Calculated properties

Crystal  Symmetry  Case  Method  Remark  Result
Zn on W's site in amorphous Ta40W35Si25  -  mean over sites  r2SCAN  a learned potential made the glass  Zn Bader charge -0.21 e; Bader region volume of the Zn atom 13.3 Å3; magnetic moment of Zn 0 μB; distance between Zn and the closest atom 2.44 angstrom
an extra Zn atom in amorphous Ni55W45  -  relaxed from the largest voids, mean over sites  r2SCAN  a learned potential made the glass  Bader charge of Zn at its equilibrium site 0.06 e; Bader atomic volume of Zn in the relaxed resting position 11.7 Å3; magnetic moment of Zn at its equilibrium site 0 μB; nearest-neighbor distance of Zn in the relaxed structure 2.39 angstrom
cubic zinc sulfide  -  S vacancy defect next to a Zn vacancy defect, charge -2, atom: Zn with 4 S at 2.26 to 2.38 Å, 3.7 Å from the defect  r2SCAN  -  ground-state q_Bader(Zn) 0.92 e; Zn Bader charge variation ΔQ with respect to the perfect lattice -0.02 e
zinc-blende ZnSe  F-43m  Ge on Zn's site, charge 0, atom: Zn with 4 Se at 2.44 to 2.45 Å, 4.1 Å from the defect  r2SCAN  -  ground-state q_Bader(Zn) 0.81 e; Zn Bader charge variation ΔQ with respect to the perfect lattice 0.00 e
Zn interstitial in a-WO3  -  defect charge +2, energetically preferred site of each cell, arithmetic mean over cells  r2SCAN  a learned potential made the glass  Zn Bader charge 1.46 e; total spin magnetic moment 0.0 μB
wurtzite ZnO(10-10) fluorinated to 11.9 F/nm²  -  surface Zn atom (bonded to O and 2 F, and to Cl of the adsorbate; 0.2 Å below the adsorbate-free surface's top heavy atom) beside intact adsorbed SiMe3Cl, coverage 0.75 × 10¹⁴ cm⁻²  r2SCAN on r2SCAN+rVV10 geometries  the surface is metastable, as it has a lower form; at best metastable, as a reacted form is lower; a bond of the surface opens  Bader atomic charge q(Zn) in the electronic ground state 1.38 e; Q_Bader of Zn (final state, incl. core-hole charge) 1.97 e
gallium arsenide (GaAs)  -  Zn-for-Ga substitution next to interstitial Li, charge 0, atom: Zn with 4 As at 2.43 to 2.50 Å and 1 Li at 2.79 Å, part of the defect  r2SCAN  -  ground-state q_Bader(Zn) 0.52 e